First-principles data

r²SCAN run on GeIr4La2Sn3 (P-4m2, No. 115) finished: EFG Vzz (La) = 4.02 ×10²¹ V/m², quadrupole asymmetry parameter for lanthanum = 0.17, absolute value of the nuclear quadrupole coupling constant of lanthanum = 20.0 MHz, highest nuclear quadrupole resonance frequency of lanthanum = 4.27 MHz, EFG Vzz (Ge) = -4.23 ×10²¹ V/m², quadrupole asymmetry parameter for germanium = 0.00
r²SCAN run on AlPd8 (I4/mmm, No. 139) finished: real permittivity ε′ at 633 nm = -14, imaginary dielectric function ε2(633 nm) = 18
r²SCAN run on Au6InPd (Amm2, No. 38) finished: ΔHf = -0.14 eV/atom
r2SCAN+rVV10 run on TlHg6Se4Br5 (I4/m) finished: bulk/shear modulus ratio = 3.23, speed of longitudinal sound waves = 2.18 km/s, shear wave velocity = 1.02 km/s, mean sound speed = 1.15 km/s, Debye temperature = 111 K, κL,min = 0.25 W/m·K
r²SCAN run on La2MgRh3As4 (P-4m2) finished: occupation n_4s per As atom = 1.6, As 4s-band center vs. EF (occupied states) = -11.64 eV, occupation n_4p per As atom = 3.6, As 4p-band center vs. EF (occupied states) = -3.88 eV
r²SCAN run on Fe3Sn2 (Pnma, No. 62) finished: DOS(EF) = 0.45 per eV per atom
r2SCAN+rVV10 run on FrLaS2 (R-3m, No. 166) finished: mh* (ab plane) = 1.4 m_0, hole eff. mass (c direction) = 1.5 m_0
r²SCAN run on Fe4Pt5W (P4/mmm, No. 123) finished: logarithmic derivative of the magnetic moment with respect to volume = 0.39, bulk modulus B = 230 GPa